{"formula": "I-42d CuGaTe2(103) on I-42d CuInSe2(103), fit 2", "xc": "r2SCAN+rVV10 with dielectric-dependent hybrid r2SCAN band edges", "remark": "not checked against measurements", "valence-band edge of CuGaTe2 above that of CuInSe2 [eV]": 0.52, "conduction-band edge of CuGaTe2 above that of CuInSe2 [eV]": 0.88}
{"formula": "film of GaP(110) (F-43m) on CuGaSe2(110) (I-42d)", "xc": "r2SCAN+rVV10 with HSE06 band edges", "valence-band edge of GaP above that of CuGaSe2 [eV]": -0.19}